Computed values

1. NiO (nickel monoxide) (space group R-3m): PBE+U maximum atom-resolved spin moment 1.685 μB; vs experimental value: ordered moment = 1.8 μB (NaCl type, rhombohedrally distorted, for Ni)
2. AlIn4As5 (space group R3m): GGA-PBEsol cell volume per atom 28 Å3/atom
3. ScMn2BiO6 (space group R3): GGA-PBE formation energy -2.0 eV per atom
4. Zn4InAs3 (space group P4/mmm): GGA-PBEsol cell volume per atom 20 Å3/atom
5. CuPt-ordered InGaAs2 (space group R3m), +1.6% biaxial strain in the (0001) plane: GGA-PBE a-axis length 4.291 angstrom, lattice parameter c 20.58 angstrom, crystallographic density D_x 5.078 g/cc, ⟨d_NN⟩ 2.554 angstrom, d_min(As–first shell) 2.488 angstrom, longest As bond length in the first coordination shell 2.679 angstrom
6. Pt2Se3Te (space group P-3m1), -2% biaxial strain in the (0001) plane: r2SCAN+D3(BJ) electronic density of states near the Fermi level (within about 0.4 eV) 0.260 states/eV per atom, ΔE vs. the undeformed cell 8.111 meV per atom, average in-plane stress (σ_xx + σ_yy)/2 (tensile > 0) -2.556 GPa
7. TiZr2GeO8 (space group Cm), (100) biaxial strain, ε = +2%: r²SCAN calculated E_gap 3.5 eV
8. Co4Fe3 (space group R-3m), under uniaxial strain of +2.4% in the [11-20] direction: MEAM (force field) ΔE vs. the undeformed cell 3.967 meV per atom, uniaxial stress σ (positive in tension) 3.281 GPa
9. Ga3Sc2AlN6 (space group P3m1): GGA-PBE m_e* 0.43 m0
10. ZnMg3O4 (space group Pm-3m), +2.4% axial strain along [111] at fixed cross-section: RPBE calculated smallest direct gap 2.793 eV
11. L12 Ni3Fe: WC (remark: doubtful) ⟨v_F⟩ 3.195 10⁵ m/s
12. WMoS4, sheet, +1.5% uniaxial strain along a shortest lattice vector, other dimensions held: SCAN ionization potential (IP) 6.1 eV
13. GaAlN2 (space group P3m1), -1.5% axial strain along [1-100] at fixed cross-section: PBE0@PBE calculated E_gap 4.7 eV
14. Ni6TaGe3Si3 (space group P-6m2): PET-OMat-S (machine-learned potential) formation energy -0.3 eV per atom
15. TaLaPb2O6 (space group Amm2): GGA-PBE crystallographic density D_x 7.423 g/cc, ⟨d_NN⟩ 2.091 angstrom, a-axis length 8.079 angstrom, unit-cell parameter b 6.557 angstrom, lattice parameter c 7.012 angstrom, average of the 6 shortest interatomic distances from the La site 2.429 angstrom
16. Ti2Te3 (space group P-31c): GGA-PBEsol cell volume per atom 24 Å3/atom
17. Zn6Se5Te (space group P3m1): revPBE (remark: doubtful: it includes the strain energy of another functional's geometry) formation energy -0.6 eV per atom
18. LiAgCl2 (space group R-3m), -3% uniaxial strain along [0001], other dimensions held: PET-MAD-S 1.6 (machine-learned potential) ΔE vs. the undeformed cell 3.726 meV per atom, uniaxial stress σ (positive in tension) -2.102 GPa
19. AlBNP (space group P-6m2): HSE06 calculated smallest direct gap 0.806 eV
20. Zn6SSe5 (space group Cm): Stillinger-Weber (force field) G_H 29.69 GPa, Young's modulus (Voigt–Reuss–Hill average) 78.07 GPa, Hill-averaged Poisson ratio 0.315, longitudinal sound velocity v_l (polycrystalline) 4.647 km/s, S-wave velocity of the polycrystalline material 2.417 km/s, Debye temperature derived from elastic moduli 286.1 K
21. GaInTeSe (space group Ima2), under uniaxial strain of +2% in the [100] direction: r²SCAN longest In bond length in the first coordination shell 3.599 angstrom, mean ε_trans -0.518 %
22. Sn2InAu2Sb (space group P-4m2): LAK (remark: doubtful: it includes the strain energy of another functional's geometry) formation energy 0.1 eV per atom
23. alpha-AlF3 (space group R-3c), +2.25% shear strain between [1-100] and [11-20]: GGA-PBEsol calculated smallest direct gap 7.756 eV; vs experimental value: unstrained AlF3 (R-3c): band gap = 11.0 eV (approximate value)
24. PtCoFe2 (space group Pmmm): GGA-PBE electronic density of states near the Fermi level (within about 0.2 eV) 1.054 states/eV per atom, ⟨v_F⟩ 2.978 10⁵ m/s, spin polarisation in the vicinity of the Fermi level -54.90 %, maximum atom-resolved spin moment 2.662 μB
25. MgGd2IrO6 (space group P21/c): PBE+U magnetization M 1.3 Bohr magnetons per atom
26. Ge2Si (space group I4/mmm): LDA (remark: doubtful) electronic density of states near the Fermi level (within about 0.2 eV) 0.443 states/eV per atom
27. CoNiAl2 (space group Pmn21): MACE-MPA-0 (machine-learned potential) cell volume per atom 12 Å3/atom
28. Al2Cr3TiC2 (space group P3m1), under uniaxial strain of -1.2% in the [11-20] direction: PET-OMAD-S (machine-learned potential) ΔE vs. the undeformed cell 1.299 meV per atom, uniaxial stress σ (positive in tension) -3.143 GPa
29. TaWTi2Si4 (space group Pmm2), +1% biaxial strain in the (100) plane: GGA-PBE electronic density of states near the Fermi level (within about 0.2 eV) 0.479 states/eV per atom
30. h-BN-type magnesia: rigid-ion Morse (force field) energy difference ΔE vs. the rock salt (B1) structure 94.59 meV per atom
31. GaAlInSb3 (space group Cm): GGA-PBE average of the 4 shortest interatomic distances from the Sb site 2.755 angstrom
32. WGaAl5O12 (space group P1): SevenNet-l3i5 (machine-learned potential) cell volume per atom 10 Å3/atom